DFT results

When Ga2CdAu in #63 is calculated with PET-OMat-S (machine-learned potential), the enthalpy of formation is -0.13 eV per atom.
When Zr2HfS4Se2 in Cm is calculated with vdW-DF2 (remark: doubtful: it includes the strain energy of another functional's geometry), the enthalpy of formation is -1.65 eV per atom.
We ran RPA@r2SCAN on Sn2PSe2 in #166 (remark: doubtful: it includes the strain energy of another functional's geometry) and found that its enthalpy of formation is -0.26 eV per atom.
We ran PET-MAD-S 1.6 (machine-learned potential) on SnCdAg2S2Se2 in #1 and found that its enthalpy of formation is -0.36 eV per atom.
When UPt4Ag in F-43m is calculated with MS1 (remark: doubtful: the cells may be in different spin or electronic states, so their differences needn't come from the stated change), the enthalpy of formation is -0.51 eV per atom.
We ran DFT-r2SCAN on Sn2Co4MnTi in #129 (remark: doubtful: it includes the strain energy of another functional's geometry) and found that its enthalpy of formation is -0.28 eV per atom.
We ran DFT-HSE06 on Sc2HfPd in P4/mmm and found that its enthalpy of formation is -0.47 eV per atom.
We ran r2SCAN+rVV10 on hexagonal SrNiO3 in P63/mmc and found that its enthalpy of formation is -2.00 eV per atom.
We ran DFT-HSE06 on Pb2In6Ba in #123 and found that its enthalpy of formation is -0.15 eV per atom.
When AlRhFeHf in #216 is calculated with AM05, the enthalpy of formation is -0.72 eV per atom.
We ran DFT (LDA) on Sn3In3Ni4Sb2 in #160 (remark: doubtful: it includes the strain energy of another functional's geometry) and found that its enthalpy of formation is -0.20 eV per atom.
When PdSn6 in P4/mmm is calculated with DFT-PBEsol, the enthalpy of formation is -0.14 eV per atom.
When PtRu5CoNb5 in #44 is calculated with DFT-PBEsol, the enthalpy of formation is -0.24 eV per atom.
When TaSi5CGe5 in #156 is calculated with DFT-r2SCAN, the enthalpy of formation is 0.40 eV per atom.
We ran DFT-HSE06 on ZrHfPb2O6 in #225 (remark: doubtful: it includes the strain energy of another functional's geometry) and found that its enthalpy of formation is -2.50 eV per atom.
When Sc2MnZrO6 in R3 is calculated with BEEF-vdW (remark: doubtful: it includes the strain energy of another functional's geometry), the enthalpy of formation is -3.12 eV per atom.